DFT results

We ran DFT-r2SCAN on tetragonal beryllium selenate (BeSeO$_4$) [I$\bar{4}$] and found that its CBM effective mass is 0.73 mₑ.

We ran DFT-PBE on hexagonal GeHfO$_4$ [P$\bar{6}$m2] and found that its CBM effective mass is 0.68 mₑ.